r²SCAN+U gives Cr$_2$Mn$_3$Si$_3$O$_{12}$ garnet an electric field gradient V$_{zz}$ at Mn of -3.42 ×10²¹ V/m², an EFG asymmetry parameter η at the Mn site of 0.09, an unsigned quadrupole coupling constant (QCC) of Mn of 27.3 MHz, a highest zero-field quadrupole resonance frequency of the Mn nuclei of 8.17 MHz, an electric field gradient V$_{zz}$ at Cr of 0.40 ×10²¹ V/m² and an EFG asymmetry parameter η at the Cr site of 0.00.
r2SCAN predicts that monoclinic Tl$_4$Ac$_3$Li$_2$ [C2/m] has a mean Bader atomic volume of lithium of 4.2 Å3, a mean Bader atomic volume of actinium of 31.6 Å3 and a mean Bader atomic volume of thallium of 42.6 Å3.
r2SCAN predicts that orthorhombic Nb$_2$ZrGe [Cmcm] has a Zr 4d electron count per atom (filled states) of 3.1, a centre of gravity of the occupied Zr 4d states with respect to the Fermi energy of -1.90 eV, a Nb 4d electron count per atom (filled states) of 4.2, a centre of gravity of the occupied Nb 4d states with respect to the Fermi energy of -1.93 eV, a Ge 4s electron count per atom (filled states) of 1.3 and a centre of gravity of the occupied Ge 4s states with respect to the Fermi energy of -9.11 eV.
r²SCAN+rVV10 predicts that monoclinic C$_{14}$H$_{10}$F$_6$N$_6$ [C2/c] has a mean Bader atomic volume of carbon of 8.1 Å3, a mean Bader atomic volume of hydrogen of 6.3 Å3, a mean Bader atomic volume of nitrogen of 13.0 Å3 and a mean Bader atomic volume of fluorine of 15.2 Å3.
r²SCAN+U predicts that trigonal NpGaCsBr$_6$ [P312] has an average Bader charge of Cs of 0.89 e, an average Bader charge of Ga of 0.71 e, an average Bader charge of Np of 2.17 e and an average Bader charge of Br of -0.63 e.
r²SCAN+rVV10 gives SrLaAuSeS2 [Cmcm] an electric field gradient V$_{zz}$ at Sr of -3.00 ×10²¹ V/m², an EFG asymmetry parameter η at the Sr site of 0.46, an unsigned quadrupole coupling constant (QCC) of Sr of 22.1 MHz, a highest zero-field quadrupole resonance frequency of the Sr nuclei of 3.63 MHz, an electric field gradient V$_{zz}$ at La of 3.75 ×10²¹ V/m² and an EFG asymmetry parameter η at the La site of 0.51.
r2SCAN predicts that LuNiPb [P-62m] has a Pb 6s electron count per atom (filled states) of 1.4, a centre of gravity of the occupied Pb 6s states with respect to the Fermi energy of -9.42 eV, a Pb 6p electron count per atom (filled states) of 2.9 and a centre of gravity of the occupied Pb 6p states with respect to the Fermi energy of -3.10 eV.
r²SCAN+rVV10 predicts that tetragonal In$_2$TeS$_2$ [I4$_1$md] has an average Bader charge of In of 1.14 e, an average Bader charge of Te of -0.50 e and an average Bader charge of S of -0.89 e.